[r²SCAN+rVV10] a rearranged form of bare C54-TiSi2(001), after adsorbing 15.3 N per nm², 1.57 nm² cell (remark: a rebuilt layer, which a real surface needn't reach; from a provisional projection): average ICOHP per N–Ti bond, added N bound to 2 Si and 1 Ti = -4.01 eV, mean N–Ti ICOBI bond order of added N atoms bonded to 2 Si and 1 Ti = 0.73, N–Si ICOHP averaged over added N coordinated to 2 Si and 1 Ti = -8.57 eV, ICOBI N–Si bond order averaged over added N with 2 Si and 1 Ti neighbors = 0.84